Simulation summary

| Compound | System | Method | Remark | Result |
|---|---|---|---|---|
| amorphous oxide of Ga and Zn in the atomic ratio 1:5 | Zn atom (bonded to 4 O; 2.37 Å from the defect) at interstitial H (charge -1; as a hydroxyl; nearest metals Zn at 2.3 Å, Zn at 2.4 Å, Zn at 2.6 Å, Ga at 2.6 Å and Zn at 2.6 Å) | r²SCAN | such values missed their lab check; a learned potential made the glass; metals trap two of the electrons, and in HSE06 such forms are almost never as stable as charge +1; includes a lasting rearrangement of the glass | C_Q(⁶⁷Zn) 16.1 MHz; asymmetry parameter of the nuclear quadrupole interaction 0.58 |
| amorphous oxide of Ga and Zn in the atomic ratio 1:1 | Zn atom (bonded to 4 O at 1.92 to 2.03 Å), sample 6, generated by quenching, no defect introduced | r2SCAN with semicore states | such values missed their lab check; a learned potential made the glass | C_Q(⁶⁷Zn) 26.1 MHz |
| amorphous In-Ga-Zn oxide (In:Ga:Zn = 1:1:2) | Zn atom (bonded to 4 O; 3.91 Å from the defect) at an O vacancy (charge 0; the missing O was bonded to 1 In and 2 Zn; nearest metals Zn at 1.9 Å, Zn at 2.0 Å, Ga at 2.7 Å, In at 2.7 Å and Zn at 3.5 Å) | LAK on r2SCAN geometries | such values missed their lab check; a learned potential made the glass | C_Q(⁶⁷Zn) 33.2 MHz |
| amorphous InGaZnO_x (In/Ga/Zn molar ratio 2/1/3) | Zn atom (bonded to 4 O; 3.86 Å from the defect) at an O vacancy holding two H (charge 0; as two H on metals; the missing O was bonded to 3 In and 1 Zn; nearest metals In at 2.0 Å, In at 2.1 Å, Zn at 2.5 Å, In at 2.6 Å and Zn at 3.2 Å) | LAK on r2SCAN geometries | such values missed their lab check; a learned potential made the glass | C_Q(⁶⁷Zn) 23.5 MHz |
| amorphous In-Ga-Zn oxide (In:Ga:Zn = 1:1:4) | Zn atom (bonded to 4 O; 3.44 Å from the defect) at an O vacancy with one H 3.8 Å away (charge -1; as H on metal; the missing O was bonded to 1 In, 1 Ga and 2 Zn; the metals nearest to the vacant site are Zn at 1.6 Å, In at 1.6 Å, Zn at 2.1 Å, Zn at 2.4 Å and Ga at 2.9 Å) | HSE06 on r2SCAN geometries | such values missed their lab check; a learned potential made the glass; it may ionize in a larger cell; metals trap two of the electrons, and in HSE06 such forms are almost never as stable as charge +1; the sign means little, as η is near 1 | C_Q(⁶⁷Zn) -24.5 MHz |
| amorphous InGaZnO_x (In/Ga/Zn molar ratio 5/1/6) | Zn atom (bonded to 4 O; 3.90 Å from the defect) at an O vacancy with one H 3.3 Å away (charge -1; as H on metal; the missing O was bonded to 2 In and 2 Zn; the metals nearest to the vacant site are In at 1.6 Å, Zn at 1.8 Å, Zn at 2.0 Å, Zn at 2.3 Å and Zn at 3.6 Å) | HSE06 on r2SCAN geometries | such values missed their lab check; a learned potential made the glass; it may ionize in a larger cell; metals trap two of the electrons, and in HSE06 such forms are almost never as stable as charge +1 | C_Q(⁶⁷Zn) -17.8 MHz |
| amorphous InGaZnO_x (In/Ga/Zn molar ratio 3/2/1) | Zn atom (bonded to 4 O; to 5 O without the defect; 3.47 Å from the defect) at an O vacancy holding one H (charge -1; as H on metal; the missing O was bonded to 1 In and 2 Ga; nearest metals Ga at 1.8 Å, In at 2.4 Å, Ga at 2.8 Å, In at 3.4 Å and Ga at 3.5 Å) | HSE06 on r2SCAN geometries | such values missed their lab check; a learned potential made the glass; it may ionize in a larger cell; metals trap two of the electrons, and in HSE06 such forms are almost never as stable as charge +1 | C_Q(⁶⁷Zn) -27.6 MHz |
| amorphous oxide of In and Zn in the atomic ratio 2:1 | Zn atom (bonded to 4 O at 1.89 to 2.06 Å), sample 4, generated by quenching, no defect introduced | r2SCAN with semicore states | such values missed their lab check; a learned potential made the glass | C_Q(⁶⁷Zn) 25.2 MHz |
| amorphous InGaZnO_x (In/Ga/Zn molar ratio 5/1/3) | Zn atom (bonded to 5 O; 3.31 Å from the defect) at an O vacancy holding one H (charge -1; as H on metal; the missing O was bonded to 1 In, 1 Ga and 1 Zn; nearest metals Zn at 1.5 Å, In at 2.1 Å, Ga at 2.5 Å, Zn at 3.3 Å and Zn at 3.4 Å) | LAK on r2SCAN geometries | such values missed their lab check; a learned potential made the glass; it may ionize in a larger cell; metals trap two of the electrons, and in HSE06 such forms are almost never as stable as charge +1 | C_Q(⁶⁷Zn) 18.6 MHz |
| amorphous oxide of Ga and Zn in the atomic ratio 1:2 | Zn atom (bonded to 5 O; 2.42 Å from the defect) at an O vacancy holding one H (charge -1; as H on metal; the missing O was bonded to 1 Ga and 3 Zn; nearest metals Zn at 1.7 Å, Ga at 1.9 Å, Zn at 1.9 Å, Zn at 2.0 Å and Zn at 3.5 Å) | HSE06 on r2SCAN geometries | such values missed their lab check; a learned potential made the glass; it may ionize in a larger cell; metals trap two of the electrons, and in HSE06 such forms are almost never as stable as charge +1 | C_Q(⁶⁷Zn) 15.4 MHz |
| amorphous oxide of In and Zn in the atomic ratio 1:2 | Zn atom (bonded to 3 O and 1 H; to 4 O without the defect; 2.00 Å from the defect) at an O vacancy holding one H (charge +1; as H on metal; the missing O was bonded to 4 Zn; nearest metals Zn at 1.8 Å, Zn at 1.8 Å, Zn at 2.0 Å, Zn at 2.4 Å and Zn at 3.1 Å) | LAK on r2SCAN geometries | such values missed their lab check; a learned potential made the glass | C_Q(⁶⁷Zn) 47.4 MHz |
| amorphous oxide of In and Zn in the atomic ratio 1:3 | Zn atom (bonded to 4 O; to 5 O without the defect; 3.82 Å from the defect) at an O vacancy (charge 0; the missing O was bonded to 4 Zn; nearest metals Zn at 1.2 Å, Zn at 1.5 Å, Zn at 2.6 Å, Zn at 3.0 Å and Zn at 3.0 Å) | LAK on r2SCAN geometries | such values missed their lab check; a learned potential made the glass; it may ionize in a larger cell; includes a lasting rearrangement of the glass | C_Q(⁶⁷Zn) -23.0 MHz |
| amorphous oxide of Ga and Zn in the atomic ratio 2:1 | Zn atom (bonded to 4 O; 3.85 Å from the defect) at an O vacancy (charge 0; the missing O was bonded to 3 Ga; nearest metals Ga at 1.4 Å, Ga at 1.5 Å, Ga at 2.8 Å, Ga at 3.4 Å and Ga at 3.6 Å) | r²SCAN | such values missed their lab check; a learned potential made the glass; includes a lasting rearrangement of the glass | C_Q(⁶⁷Zn) 13.1 MHz; asymmetry parameter of the nuclear quadrupole interaction 0.38 |
| amorphous oxide of In and Zn in the atomic ratio 1:5 | Zn atom (bonded to 4 O; 3.04 Å from the defect) at an O vacancy with one H 3.5 Å away (charge -1; as H on metal; the missing O was bonded to 1 In and 3 Zn; the metals nearest to the vacant site are In at 1.6 Å, Zn at 1.9 Å, Zn at 2.6 Å, Zn at 2.6 Å and Zn at 3.0 Å) | r²SCAN | such values missed their lab check; a learned potential made the glass; metals trap two of the electrons, and in HSE06 such forms are almost never as stable as charge +1; includes a lasting rearrangement of the glass | C_Q(⁶⁷Zn) 25.6 MHz; asymmetry parameter of the nuclear quadrupole interaction 0.78 |
| amorphous InGaZnO_x (In/Ga/Zn molar ratio 2/3/1) | Zn atom (bonded to 5 O at 1.94 to 2.42 Å), sample 3, generated by quenching, no defect introduced | LAK on r2SCAN geometries | such values missed their lab check; a learned potential made the glass | C_Q(⁶⁷Zn) 20.3 MHz |
| amorphous InGaZnO4 | Zn atom (bonded to 4 O; 3.59 Å from the defect) at interstitial H (charge +1; as a hydroxyl; nearest metals In at 2.5 Å, Zn at 2.5 Å, Zn at 2.5 Å, Ga at 2.8 Å and Zn at 3.1 Å) | r²SCAN | such values missed their lab check; a learned potential made the glass | C_Q(⁶⁷Zn) 20.8 MHz; asymmetry parameter of the nuclear quadrupole interaction 0.46 |
| amorphous InGaZnO_x (In/Ga/Zn molar ratio 2/1/2) | Zn atom (bonded to 4 O; 2.87 Å from the defect) at interstitial H (charge +1; as a hydroxyl; nearest metals Zn at 2.4 Å, In at 2.7 Å, In at 2.7 Å, In at 2.8 Å and Zn at 2.9 Å) | LAK on r2SCAN geometries | such values missed their lab check; a learned potential made the glass | C_Q(⁶⁷Zn) -26.5 MHz |
| amorphous oxide of In and Zn in the atomic ratio 1:1 | Zn atom (bonded to 4 O; 3.58 Å from the defect) at an O vacancy (charge +2; the missing O was bonded to 1 In and 2 Zn; nearest metals Zn at 2.0 Å, In at 2.1 Å, Zn at 2.4 Å, Zn at 3.4 Å and Zn at 3.4 Å) | HSE06 on r2SCAN geometries | such values missed their lab check; a learned potential made the glass; includes a lasting rearrangement of the glass | C_Q(⁶⁷Zn) 22.6 MHz |
| amorphous InGaZnO_x (In/Ga/Zn molar ratio 1/2/1) | Zn atom (bonded to 4 O; 3.50 Å from the defect) at interstitial H (charge -1; as H on metal; nearest metals Ga at 1.7 Å, In at 2.1 Å, Zn at 3.5 Å, Ga at 3.6 Å and Ga at 3.8 Å) | r²SCAN | such values missed their lab check; a learned potential made the glass; usually not the lowest form at this charge; includes a lasting rearrangement of the glass | C_Q(⁶⁷Zn) 23.1 MHz; asymmetry parameter of the nuclear quadrupole interaction 0.40 |
| amorphous In-Ga-Zn oxide (In:Ga:Zn = 1:3:6) | Zn atom (bonded to 5 O; to 4 O without the defect; 2.45 Å from the defect) at interstitial H (charge -1; as a hydroxyl; nearest metals Zn at 2.5 Å, Ga at 2.5 Å, Zn at 2.5 Å, Ga at 2.7 Å and Zn at 3.0 Å) | r²SCAN | such values missed their lab check; a learned potential made the glass; metals trap two of the electrons, and in HSE06 such forms are almost never as stable as charge +1; includes a lasting rearrangement of the glass | C_Q(⁶⁷Zn) 21.5 MHz; asymmetry parameter of the nuclear quadrupole interaction 0.87 |